crystal  space group  system  functional  remark  result
La3Sn4  Cmcm  -2.25% uniaxial strain along [010], other dimensions held  DFT (PBE)  -  N(E) within ~0.4 eV of E_F 0.531 states/eV per atom; E_strain 5.271 meV/atom; uniaxial stress (tension positive) -2.411 GPa
CCr4N3Nb4  Amm2  shear strain of +4.5% between the [100] and [010] directions  rSCAN  -  N(E) within ~0.4 eV of E_F 0.397 states/eV per atom; E_strain 20.03 meV/atom; shear stress τ 12.47 GPa
Co6Ge5SiTi  P6mm  ε_[0001] = +1.5%, uniaxial  DFT-LDA  -  N(E) within ~0.4 eV of E_F 0.818 states/eV per atom; highest spin magnetic moment among all atomic sites 0.000 Bohr magnetons
Mn2SeTe  R3m  FM spin arrangement  DFT-LDA  doubtful  N(E) within ~0.4 eV of E_F 0.551 states/eV per atom; spin polarization around the Fermi energy -36.65 %
Ag5NiSn2  Pm  under biaxial strain of +2.4% in the (100) plane  DFT (PBE)  -  N(E) within ~0.4 eV of E_F 0.400 states/eV per atom
NiPtSi2Ti2  P21/m  shear strain of +2.25% between the [100] and [010] directions  DFT (PBEsol)  doubtful: the average over energy may be far from the value at the Fermi level itself, and can even change the other way  N(E) within ~0.4 eV of E_F 0.516 states/eV per atom
Ta5Ge3  I4/mcm  -0.75% biaxial strain in the (001) plane  DFT (PBE)  -  N(E) within ~0.4 eV of E_F 0.385 states/eV per atom; E_strain 2.191 meV/atom; mean biaxial stress (tension positive) -2.829 GPa
Pd2SSe3  Pc  -  r2SCAN meta-GGA  doubtful  N(E) within ~0.4 eV of E_F 0.212 states/eV per atom
Y5Pb3  P63/mcm  +3% biaxial strain in the (10-10) plane, other dimensions held  optB86b-vdW  -  N(E) within ~0.4 eV of E_F 0.716 states/eV per atom
HfSi8Ti3  Amm2  shear strain of +4.5% between the [100] and [010] directions  DFT (PBEsol)  -  N(E) within ~0.4 eV of E_F 0.285 states/eV per atom; E_strain 13.36 meV/atom; shear stress τ 6.522 GPa
Hf3Si8Ti5  Pmm2  P = 20 GPa  optB88-vdW  -  N(E) within ~0.4 eV of E_F 0.476 states/eV per atom
NbS8VW2  P3m1  under biaxial strain of +0.75% in the (0001) plane  PBE+D3(BJ)  doubtful: the average over energy may be far from the value at the Fermi level itself, and can even change the other way  N(E) within ~0.4 eV of E_F 0.303 states/eV per atom; spin polarization around the Fermi energy -15.26 %
Co3NiSi8  Cmmm  P = 5 GPa  DFT (PBEsol)  -  N(E) within ~0.4 eV of E_F 0.249 states/eV per atom
AsInP2  Cm  -  DFT (PBEsol)  -  N(E) within ~0.4 eV of E_F 0.120 states/eV per atom
Ge2Pb5C5  P3m1  at 1 GPa  optB86b-vdW  -  N(E) within ~0.4 eV of E_F 0.323 states/eV per atom
Hf2Zr5CN6  Cm  -1.2% biaxial strain in the (001) plane  DFT (PBE)  -  N(E) within ~0.4 eV of E_F 0.282 states/eV per atom